[r²SCAN+rVV10] tetragonal SnCdRu4Ta2 in I41/amd, #141: total magnetic moment per atom = 0.00 μ_B/atom
[r²SCAN+rVV10] rhombohedral CaNa2Si4 in R-3m, #166: G-modulus = 19 GPa, E = 47 GPa
[r²SCAN+U] monoclinic CrAcO4 in P21/c, #14: volume per atom = 14.7 Å³ per atom
[Boltzmann equation in PET-OMat, on a structure that the potential relaxed and DFT didn't] rhombohedral FeAgO2 in R-3m, #166, temperature: 300, grain: 50: average phonon thermal conductivity at room temperature from Boltzmann transport with an ML potential = 19.67 W m⁻¹ K⁻¹, largest principal value of the lattice thermal conductivity tensor at room temperature (machine learning interatomic potential, phonon BTE) = 25.80 W m⁻¹ K⁻¹, MLIP-BTE phonon thermal conductivity at room temperature, minimised over all directions = 16.60 W m⁻¹ K⁻¹, anisotropy factor κ_lat(max)/κ_lat(min) at room temperature from the BTE with MLIP force constants = 1.55, mean phonon thermal conductivity κph at room temperature for isotopically pure material (Boltzmann transport, machine-learned force field) = 19.86 W m⁻¹ K⁻¹, MLIP-BTE average phonon linewidth normalized by frequency at room temperature = 1.69 %
[r2SCAN] trigonal Bi2Ge2Te5 in P-3m1, #164: volume per atom = 33.5 Å³ per atom
[r²SCAN+DMFT at 600 K, paramagnetic, with an assumed rate for phonons] rhombohedral VSnO2 in R-3m, #166 (remark: with mostly assumed scattering): ρ(T = 600 K) calculated within DMFT = 22 uOhm cm
[r2SCAN] hexagonal ordered W1.5Mo0.5ReC3 in P-6, #174, (21-30)-oriented surface: surface formation energy = 3.76 J m-2
[r2SCAN] cubic Ag6MgLi in Fm-3m, #225: mass density = 8.27 g/cm³, energy above the convex hull of competing phases = 7 meV atom⁻¹, E_coh = 2.68 eV atom⁻¹, D(EF) = 0.31 per eV per atom
[r2SCAN] monoclinic Te8S in C2, #5: mass density = 5.44 g/cm³, energy above the convex hull of competing phases = 21 meV atom⁻¹, E_coh = 2.32 eV atom⁻¹
[r²SCAN, from the optical spectrum] rhombohedral Al3Sr in R-3m, #166: intraband plasma frequency = 3.99 eV
[r2SCAN] In3O3N in R-3m: mass density = 7.03 g/cm³, energy above the convex hull of competing phases = 42 meV atom⁻¹, E_coh = 4.24 eV atom⁻¹
[r²SCAN+rVV10] CaAl3NOF12 in R3m: G-modulus = 33 GPa, E = 80 GPa
[r²SCAN+rVV10] orthorhombic BaZrO7Te2 in Ama2, #40: heat of formation = -2.29 eV atom⁻¹
[r2SCAN] rhombohedral VLiO3 in R3c, #161: hydrostatic piezoelectric coefficient dh = 8.9 pC/N, minimum principal piezoelectric strain coefficient for a field along the polar axis = 0.2 pC/N, largest shear component of the piezoelectric tensor dij = 189.9 pC/N, largest squared coupling factor of the thickness-shear mode = 72.0 %, piezoelectric sensing figure of merit of a clamped film = 12.6 GV/m
[r²SCAN+rVV10] monoclinic TaBiO4 in C2/c, #15: mass density = 9.17 g/cm³, energy above the convex hull of competing phases = 9 meV atom⁻¹, E_coh = 6.18 eV atom⁻¹; vs experiment: TaBiO4 (phase not stated): density = 9.149 g/cm³ (from XRD lattice parameters)
[r2SCAN] sulvanite VCu3S4 in P-43m, #215: total magnetic moment per atom = 0.00 μ_B/atom
[r2SCAN] ZrSiO4 in Cmcm: mass density = 4.09 g/cm³, energy above the convex hull of competing phases = 166 meV atom⁻¹, E_coh = 6.88 eV atom⁻¹; vs experiment: ZrSiO4 (zircon, I41/amd): density = 4.68 g/cm³ (298 K, approximate)
[r2SCAN] tetragonal ordered Ba0.5Sr0.5LaO2 in P4/mmm, #123, (001)-oriented surface: surface formation energy = 0.44 J m-2
[r2SCAN] rhombohedral LuKO2 in R-3m, #166, temperature: 300: r2SCAN-BTE phonon thermal conductivity at room temperature, maximised over all directions = 13.10 W m⁻¹ K⁻¹, Tr(κL)/3 of the isotopically pure material at room temperature (BTE, r2SCAN functional) = 10.20 W m⁻¹ K⁻¹, relative weight of four-phonon processes in the scattering of heat-conducting phonons at room temperature (r2SCAN Boltzmann transport) = 8.3 %, Λ50 at room temperature (phonon BTE, r2SCAN) = 35.4 nm, lattice thermal conductivity κa at room temperature from r2SCAN BTE calculations = 13.10 W m⁻¹ K⁻¹, κL along b at room temperature (r2SCAN, phonon BTE) = 13.10 W m⁻¹ K⁻¹
[r2SCAN] Rb2Hg3Se2S2 in Pbcn: total magnetic moment per atom = 0.00 μ_B/atom
[r²SCAN+rVV10] hexagonal PtBa in P63/mmc, #194: heat of formation = -0.85 eV atom⁻¹
[r2SCAN] monoclinic Ba2Te7O16 in C2, #5, (110)-oriented surface (remark: perhaps lowered by a distortion): surface formation energy = 0.40 J m-2
[HSE06] orthorhombic BiSbAs2 in Pmc21, #26 (remark: without spin-orbit coupling): calculated band gap = 0.05 eV
[HSE06+D3] rhombohedral AlLiP2S6 in R3, #146: calculated lowest direct bandgap = 3.72 eV, mass density = 2.59 g/cm³, energy above the convex hull of competing phases = -28 meV atom⁻¹
[PBEsol] tetragonal Be2Nb5Si in I4/mcm, #140: bulk modulus B0 = 187 GPa
[r2SCAN] BeGeN2 in P41212: heat of formation = -0.72 eV atom⁻¹
[r²SCAN+rVV10] monoclinic HfEr2S5 in C2/m, #12 (remark: 4f moments left out): total magnetic moment per atom = 0.00 μ_B/atom
[r²SCAN+rVV10] tetragonal Ga20Au11K in P4/mmm, #123: current spin polarization (I_maj − I_min)/(I_maj + I_min) = 0.00 %, RMS Fermi velocity vF,rms = 8.53 10⁵ m/s, ρλ figure of merit = 15.4 10⁻¹⁶ Ω m², resistivity × electron MFP, best axis = 11.6 10⁻¹⁶ Ω m², largest principal plasma frequency = 6.15 eV
[HSEsol] MgGa2SiAs4 in I-42m (remark: without LO-TO splitting): highest optical phonon frequency at Γ = 401 1/cm
[r2SCAN] monoclinic Zn5CuPd3 in C2/m, #12, (021)-oriented surface: work function = 4.46 eV
[Boltzmann equation in r²SCAN] AlSbO4 in Cmmm, temperature: 300: orientation-averaged phonon thermal conductivity at room temperature from r²SCAN Boltzmann transport calculations = 43.89 W m⁻¹ K⁻¹, smallest principal value of the lattice thermal conductivity tensor at room temperature calculated with the r²SCAN functional = 27.7 W m⁻¹ K⁻¹, κL,max/κL,min at room temperature (r2SCAN, BTE) = 2.11, ⟨Γ/ω⟩ (phonon BTE, r2SCAN, 300 K) = 0.76 %, wave-like tunneling fraction of the lattice thermal conductivity at room temperature from the Boltzmann transport equation with r2SCAN = 0.62 %
[r²SCANh] orthorhombic In3AsP2 in Imm2, #44: calculated lowest direct bandgap = 1.16 eV, mass density = 5.04 g/cm³, energy above the convex hull of competing phases = 3 meV atom⁻¹